We ran rev-vdW-DF2 on Be(Ge) in Hf2Ge [I4/mcm] (1 out of 8) and found that its near-Fermi-level density of states (DOS, window half-width ≈ 0.4 eV) is 0.618 states/eV per atom.

We ran HSE06 on Mg3SnSe4 [I-42m] and found that its calculated largest gap near E_F is 1.710 eV and its calculated ε(lowest unoccupied) − ε(highest occupied) is 1.710 eV.

We ran r2SCAN on Pt(Na) in NaAg2BiBr6 [R3] (1 out of 4) and found that its energy of substitution is 5.1 eV.

When FeCo5Ga2 [I4/mmm] is calculated with PBEsol, the near-Fermi-level density of states (DOS, window half-width ≈ 0.4 eV) is 0.864 states/eV per atom, the electron spin polarization in an energy window around E_F is -52.47 % and the maximum local spin moment is 2.730 Bohr magnetons.

We ran r2SCAN on SrMnNiGe2 [I-4m2] and found that its near-Fermi-level density of states (DOS, window half-width ≈ 0.2 eV) is 0.444 states/eV per atom, its electron spin polarization in an energy window around E_F is 30.97 %, its isotropic shear modulus μ (Hill approximation) is 45.09 GPa, its VRH-averaged elastic modulus E is 112.0 GPa, its elastic stiffness c11 is 148.6 GPa and its elastic stiffness c12 is 30.15 GPa.

We ran r²SCAN+SOC on the (110) surface of Sc5PtAu4 [P4/mmm] (9.4 Å film) (remark: doubtful: it includes the strain energy of another functional's geometry) and found that its surface energy is 1.2 J m-2.

We ran HSE06 on Na(Pb) (site 1 of 4) in ordered Pb2SnSe2.5Te0.5 [P3m1] (1 out of 12) and found that its calculated largest gap near E_F is 0.540 eV and its calculated ε(lowest unoccupied) − ε(highest occupied) is 0.000 eV.

We ran r2SCAN on S(F) in SrMnF6 [R-3m] (1 out of 24) (remark: doubtful: the run may have ended in a false, metastable or unconverged electronic or spin state) and found that its average nearest-neighbor distance at the doped site is 2.222 Å.